crystal; space group; functional; result
SnHfSi2O8; P2/m; DFT-r2SCAN; ΔHf -2.68 eV atom⁻¹
Ag2SnS2Te; Cmc21; DFT-HSE06; volume per atom 27.6 Å^3/atom